DFT (r2SCAN) run on MgPt₂Zr₂ [P4/mbm, no. 127] finished: plasma frequency = 3.79 eV, RMS Fermi velocity = 4.24 ×10⁵ m/s, ρ_0 × λ = 15.3 ×10⁻¹⁶ Ω m², min. plasma freq. = 3.17 eV, Drude plasma energy (maximum over directions) = 4.79 eV, ρλ product along the best axis = 10.1 ×10⁻¹⁶ Ω m²
DFT (r2SCAN) run on Zn2SnGeN4 [Pmn21] finished: elastic constant C44 = 69.6 GPa, elastic constant C55 = 71.7 GPa, elastic constant C66 = 81.8 GPa
DFT (r2SCAN) run on Sc2CoZn [Fm-3m] finished: spectral reflectance R(λ) at 450 nm = 40 %, spectral reflectance R(λ) at 550 nm = 47 %, spectral reflectance R(λ) at 633 nm = 49 %, spectral reflectance R(λ) at 650 nm = 47 %
r2SCAN + spin-orbit coupling run on ordered In₀.₅GaAl₀.₅S₃ [C2/c, no. 15] finished: energy separation of the spin-split valence bands = 0.00 meV, k-linear spin-splitting coefficient of the valence band = 0.00 eV Å, spin splitting of the conduction band = 0.00 meV, conduction band spin splitting parameter α_c = 0.00 eV Å